Calculated properties

compound & symmetry & functional & remark & formation energy [eV/atom] & experimental value \\
\hline
In4AlSb5 & I-4 & DFT (PBEsol) & - & -0.08 & - \\
AlWO$_{4}$ & #65 & RPA@r²SCAN & - & -2.61 & - \\
In$_{4}$N$_{2}$PSb & #156 & r2SCAN meta-GGA & - & 0.07 & - \\
Hf6Mn3NiIr2 & Immm & DFT-LDA & doubtful: it includes the strain energy of another functional's geometry & -0.51 & - \\
GaInS$_{2}$ & #160 & DFT-LDA & - & -0.50 & - \\
ZrPtSSe3 & P3m1 & HSE06+D3(BJ) & - & -1.08 & - \\
Pt7Ag & Fm-3m & DFT (PBEsol) & - & 0.00 & - \\
hafnium monosilicide & #63 & LAK & doubtful: it includes the strain energy of another functional's geometry & -0.76 & HfSi (Pnma): formation enthalpy = -34 kcal/mol (298 K, listed as formation energy) \\
HgZn$_{4}$Se$_{2}$Te$_{3}$ & #160 & DFT (PBEsol) & - & -0.39 & - \\
Sr4SbPBr2 & I-4m2 & r2SCAN meta-GGA & - & -1.81 & - \\
HfRhNiSn & #216 & DFT-LDA & - & -0.65 & - \\
Cd$_{3}$Zn$_{2}$S$_{5}$ & #119 & mBEEF & doubtful: it includes the strain energy of another functional's geometry & -0.79 & - \\
Ti2RhN & R-3m & RPA@r²SCAN & - & -1.17 & - \\
NaAuICl & #160 & SevenNet-0 (machine-learned potential) & - & -0.94 & - \\
Sb$_{3}$GaN$_{2}$As$_{2}$ & #35 & HSE06 hybrid DFT & - & 0.49 & - \\
BaAg$_{2}$InSn & #44 & DFT (PBEsol) & - & -0.34 & - \\
TiV3C2N2 & I4/mmm & PET-MAD-S 1.6 (machine-learned potential) & - & -1.06 & - \\
GaAl7As8 & P3m1 & DFT-LDA & doubtful: it includes the strain energy of another functional's geometry & -0.47 & - \\
ZnHfO$_{3}$ & #62 & DFT (PBEsol) & - & -2.60 & - \\
CuHg$_{2}$AlSe$_{4}$ & #121 & PET-OMat-S (machine-learned potential) & - & -0.40 & - \\
Ba$_{2}$Sb & #225 & HSE06 hybrid DFT & - & -1.01 & - \\
ZrRu$_{2}$TaN$_{4}$ & #10 & r²SCAN+rVV10 & doubtful: it includes the strain energy of another functional's geometry & -0.67 & - \\
NbMoSeTe3 & P3m1 & MS2 & doubtful: it includes the strain energy of another functional's geometry & -0.51 & - \\
In$_{7}$NP$_{6}$ & #119 & r2SCAN meta-GGA & - & -0.27 & - \\
VNb$_{5}$N$_{6}$ & #155 & r2SCAN meta-GGA & - & -1.31 & - \\
CaPbCl4 & P4/mmm & DFT (PBEsol) & - & -1.82 & - \\
AgMg$_{2}$GaO$_{4}$ & #121 & SevenNet-0 (machine-learned potential) & - & -1.92 & - \\
Fe$_{2}$InB$_{2}$ & #65 & r2SCAN meta-GGA & not the ground state & 0.00 & - \\
MgZn$_{2}$Se$_{2}$Te & #156 & r2SCAN meta-GGA & - & -0.86 & - \\
CuNiCrS4 & I222 & vdW-DF-cx & - & -0.59 & - \\
Mo$_{4}$InB$_{2}$P & #187 & r²SCAN+D3(BJ)+SOC & - & -0.34 & - \\
MgNiO$_{2}$ & #123 & DFT (PBEsol) & doubtful & -1.67 & - \\